formula; case; theory; remark; result
elementary step MoO2I2* → MoOI2* + O* on Zn-covered Mo(110) with 14.3 preadsorbed Zn atoms per nm²; lateral cell area: 1.12 nm²; rev-vdW-DF2; "this method missed its lab check on clean surfaces' barriers; DFT didn't follow the whole path"; "E_TS − E(gas-phase reactant) -0.38 eV; coverage-induced shift of the transition-state energy from its clean-surface value, both relative to the gas phase 5.48 eV"
reaction Rh(MeCp)(chd)* → Rh(chd)* + (MeCp)* on Rh(100); chd: 1,3-cyclohexadiene; rev-vdW-DF2; "this method missed its lab check; the path may rise further; only an estimate, as no saddle converged"; E_TS − E(gas-phase reactant) -1.55 eV
Ir(acac)(CO)2* → Ir(acac)(CO)* + CO* step on iridium (211) bearing 5.5 H per nm²; 1.82 nm² cell, acac: acetylacetonate; RPBE//rev-vdW-DF2; the top lies below the separated reactants or products; "E_TS − E(gas-phase reactant) -0.41 eV; coverage-induced shift of the transition-state energy from its clean-surface value, both relative to the gas phase 1.58 eV"
reaction CH3CH(CH3)OH* → CH3C(CH3)OH* + H* on Ru(0001) precovered with 1.3 DMBD per nm²; 1.59 nm² cell, dmbd: 2,3-dimethylbutadiene; r2SCAN+rVV10//rev-vdW-DF2; "the same calculation in rev-vdW-DF2 missed its lab check on clean surfaces' barriers; any barrier to entering the layer is left out"; E_TS − E(gas-phase reactant) -0.19 eV